We ran r²SCAN ΔSCF on r²SCAN+rVV10 geometries on a surface Hf atom (bonded to 4 F and 4 O; 2.3 Å below the adsorbate-free surface's top heavy atom; one of 4 alike) beside intact adsorbed NMe3 on fluorinated monoclinic HfO2(-111), with 18.3 F per nm² (coverage 0.76 per nm²) (remark: its lab check passed, but had no case like this; the surface is metastable, as it has a lower form; its calibration, in a metal, may not carry over; a bond of the surface opens; less sure for a transition metal in a compound) and found that its core-level Hf 4f7/2 binding energy (from the vacuum level of the adsorbate-free surface, calibrated to one measured line) is 24.80 eV.
When a Hf atom (in Cl3Hf; bonded to 3 Cl, and to 3 O of the surface) of reacted HfCl4 (split into Cl3Hf (on In and O) and Cl (on In)) on OH-terminated bixbyite In<sub>2</sub>O<sub>3</sub>(111) with a bridging OH density of 3.4 nm⁻² (0.56 nm⁻² coverage) is calculated with r²SCAN ΔSCF on r²SCAN+rVV10 geometries (remark: its lab check passed, but had no case like this; its calibration, in a metal, may not carry over; other products may be lower; less sure for a transition metal in a compound), the core-level Hf 4f7/2 binding energy (from the vacuum level of the adsorbate-free surface, calibrated to one measured line) is 21.11 eV.
When a Hf atom (in C14H20HfO; bonded to O, H and 7 C, and to Mo of the surface) of reacted Hf(MeCp)2Me(OMe) (rearranged) on bare Mo(110) (coverage 0.65 per nm²) is calculated with RPBE ΔSCF on r²SCAN+rVV10 geometries (remark: its lab check passed, but had no case like this; its calibration, in a metal, may not carry over; other products may be lower; less sure for a transition metal in a compound), the core-level Hf 4f7/2 binding energy (from the Fermi level, calibrated to one measured line) is 15.24 eV.
When a Hf atom (bonded to 4 Cl, and to N of the surface) of intact adsorbed HfCl4 on amorphous Si<sub>3</sub>N<sub>4</sub> surface with F and NH densities of 4.3 and 4.3 nm⁻², respectively (0.86 nm⁻² coverage) is calculated with r²SCAN ΔSCF on r²SCAN+rVV10 geometries (remark: its lab check passed, but had no case like this; one small patch, and a learned potential made the glass; the surface is metastable, as it has a lower form; its calibration, in a metal, may not carry over; less sure for a transition metal in a compound), the core-level Hf 4f7/2 binding energy (from the vacuum level of the adsorbate-free surface, calibrated to one measured line) is 22.31 eV.